{"compound": "SnCl4 adsorbed on the clean Co(0001) surface", "system": "coverage 1.19 per nm², reacted: split into Sn (on Co) and 4 × Cl (on Co), 4 Sn-Cl bonds opened", "method": "r2SCAN+rVV10", "remark": "this method missed its lab check", "adsorption energy of the reacted state relative to the gas-phase molecule (negative if exothermic) [eV]": -5.74}
{"compound": "monoclinic HfO2", "space_group": "P2_1/c", "system": "F at an interstitial site paired with Ti at the Hf position (F_i–Ti_Hf), lowest-energy structure taken separately for each charge", "method": "r²SCAN", "remark": "not checked against measurements", "lowest diagonal component of the elastic dipole tensor in its principal axes, for charge state -1 and a Fermi level at the valence band edge (positive if it swells the crystal) [eV]": -5.7, "elastic dipole tensor, middle principal component, q = -1, E_F at VBM, positive if the defect expands the lattice [eV]": -2.6, "maximum principal elastic dipole, charge -1, E_F − E_VBM = 0 (positive for expansion) [eV]": 1.2}
{"compound": "surface site with coordination number 5 on α-AlF3(01-12)", "system": "reaction Al* + 3 F* + 3 CH4(g) → Al vacancy + Al(CH3)3(g) + 3 HF(g) at a top Al atom (originally bonded to 5 F), A = 1.92 nm² per surface cell", "method": "ωB97M-V//r2SCAN+rVV10", "remark": "r2SCAN+rVV10 missed its lab check on which materials etch", "overall reaction energy, normalised to the number of atoms removed [eV]": 11.25}
{"compound": "hydroxylated bixbyite Y2O3(111) (3.1 bridging OH/nm²) after adsorption of 0.5 HF/nm²", "system": "removal of one surface atom as H2O(g), A = 1.94 nm² per surface cell", "method": "r2SCAN+rVV10", "remark": "not checked against measurements; an upper bound", "E_removal (easiest site found, any ligands from the surface) [eV]": 2.21}
{"compound": "amorphous gallium zinc oxide (1:5 Ga:Zn) with one O replaced by N", "system": "oxygen position formerly bound to four zinc atoms at 1.89, 1.94, 1.96 and 2.19 Å, Fermi level at the bottom of the conduction band, relative to half a molecule each of N2 and O2", "method": "HSE06", "remark": "a learned potential made the glass; not checked against measurements, and a related check on crystals missed; one site in one model", "E^f (q = +1) [eV]": 5.32, "E^f (q = -1) [eV]": 3.56}
{"compound": "Si-Si bond breaking in Si(OSiH3)3-SiH3 (cluster model of Si with a native oxide overlayer, etchant: HF2⁻, solvent: water)", "system": "3 added explicit waters, c(etchant) = 1 mol/L, along the associative path", "method": "ωB97M-V/SMD//B3LYP-D4", "remark": "this method missed its lab check; the change with temperature is unreliable; B3LYP-D4 and ωB97M-V disagree, so the saddle may be misplaced", "ΔG‡ at 80 °C (maximum rise in G from the reactants or any prior minimum) [kJ/mol]": 87.7, "log10(k_Eyring/s⁻¹) per bond at 80 °C with 1 mol/L etchant": -0.1}
{"compound": "samarium-doped HfO2, antipolar orthorhombic phase (Pbca), 12.5% of cation sites doped, 3.12% of oxygen sites vacant as compensation", "system": "stress-free, Hf28Sm4O62 SQS supercell, one configuration", "method": "LDA", "remark": "not checked against measurements", "shortest cell edge in the pseudocubic setting [Å]": 5.031, "intermediate pseudocubic lattice constant [Å]": 5.079, "longest pseudocubic lattice parameter [Å]": 5.167}
{"compound": "ordered In0.125Al0.875N", "space_group": "Cm", "system": "Mg at the Al position (MgAl), ordered alloy, Wyckoff position 2a, coordinated by 4 N at an average distance of 1.91 Å", "method": "r2SCAN with HSE06 band edges", "remark": "a further charge may be stable; this method missed its lab check", "most positive thermodynamically stable charge state [e]": 0.00, "lowest value of q among the stable charge states [e]": -1}
{"compound": "initially bare TiN(100), then modified (N replaced by O: 8.4 per nm²)", "system": "recoil ejection of O from the surface, 9.712 eV O recoil perpendicular to and away from the surface, site 0.18 Å below the outermost atom, 5 O–Ti surface bonds, cell area 0.71 nm², 0 K, one run", "method": "r2SCAN molecular dynamics", "surface-normal KE of O (t = 5.03 fs) [eV]": 9.22, "surface-normal KE of O (t = 10.28 fs) [eV]": 7.96, "surface-normal KE of O (t = 15.07 fs) [eV]": 6.37, "surface-normal KE of O (t = 21.73 fs) [eV]": 4.29, "surface-normal KE of O (t = 29.98 fs) [eV]": 2.78, "surface-normal KE of O (t = 38.29 fs) [eV]": 2.02}
{"compound": "melt-quenched amorphous InGaZnO4 (quench rate 3 K/ps)", "system": "O atom (of a hydroxyl; neighbours Ga at 1.94 Å (which has 4 O), Zn at 2.08 Å (4 O), In at 2.46 Å (5 O); H at 0.979 Å; 0.98 Å from the defect) at interstitial H (charge -1; as a hydroxyl; nearest metals Ga at 2.4 Å, In at 2.4 Å, Zn at 2.4 Å, In at 2.7 Å and Ga at 3.4 Å)", "method": "r2SCAN ΔSCF", "remark": "a learned potential made the glass; metals trap two of the electrons, and in HSE06 such forms are almost never as stable as charge +1; includes a lasting rearrangement of the glass; without the cell's charged background, about 0.2 eV higher per unit of positive charge", "oxygen 1s core-level binding energy minus its mean value in the film without defects [eV]": 2.14}
{"compound": "gaseous Si(OMe)3⁺", "system": "singlet, cation of: trimethoxosilicon", "method": "ωB97X-D3(BJ)", "Hirshfeld charge of the silicon atom [e]": 0.83, "stockholder (Hirshfeld) charge per MeO ligand [e]": 0.05}
{"compound": "Hf–N bond-breaking reaction of Hf(OH)3-NH2 (a cluster representing an oxidized hafnium nitride surface) with F⁻ in water", "system": "1 M etchant, 3 more waters treated explicitly, bond from the metal to the incoming group forms first", "method": "r2SCAN-D4/SMD//B3LYP-D4", "remark": "this method missed its lab check; includes the metal's uptake of water; the metal may hold too few waters", "Gibbs free energy of the reactant complex relative to the separated reactants at 25 °C [kJ/mol]": -104.5, "activation free energy from the separated reactants to the first transition state (Hf–F bond formation) at 25 °C [kJ/mol]": -76.1, "G_rel of the intermediate after coordination of a new non-water ligand to the metal and before bond cleavage (25 °C, reference: separated reactants) [kJ/mol]": -137.7, "ΔG of TS2 vs. separated reactants (Hf–N cleavage, 25 °C) [kJ/mol]": -96.9, "product-complex free energy at 25 °C, referenced to the free reactants [kJ/mol]": -125.8}
{"compound": "PtAl2", "space_group": "Fm-3m", "system": "F at an interstitial site (F_i), p(HF) = p(H2) = 1 bar, assuming no compound formation", "method": "PBEsol on rescaled r2SCAN geometries", "remark": "not checked against measurements; a lower, broken-up form of the interstitial isn't counted", "log₁₀ solubility of F (F/host atomic ratio) at 100 °C": -20.8, "log₁₀ solubility of F (F/host atomic ratio) at 400 °C": -13.1, "log₁₀ solubility of F (F/host atomic ratio) at 800 °C": -9.5}
{"compound": "clean Ru(0001) surface", "system": "(1,3-cyclohexadiene)(p-cymene)ruthenium adsorbed on a full inhibitor layer of acetic acid (bound by AcOH → C2H3O2* + ½ H2; 7.6 per nm²), in-plane cell area 1.57 nm², pressure of the gas 10 Pa", "method": "transition-state theory on optB88-vdW//r2SCAN+rVV10", "remark": "not checked against measurements; with estimated vibrations", "log10 of the equilibrium fractional coverage by the intact molecule at 250 °C, ignoring reactions": -8.7}
{"compound": "an isolated pair of neutral Ta and Bi atoms", "system": "lowest electronic state found, spin-unrestricted", "method": "scalar-relativistic r2SCAN", "⟨S²⟩(R = 1.6 Å)": 2.57, "⟨S²⟩(R = 1.8 Å)": 2.01, "⟨S²⟩(R = 2 Å)": 2.01, "⟨S²⟩(R = 2.2 Å)": 2.04, "⟨S²⟩(R = 2.4 Å)": 2.17}
{"compound": "the gas-phase protolysis SiH2Cl2 + CH3OH → SiHCl2OCH3 + H2", "method": "r2SCAN-D4//ωB97X-D3(BJ)", "ΔH of reaction at 298 K [kJ/mol]": -114.4}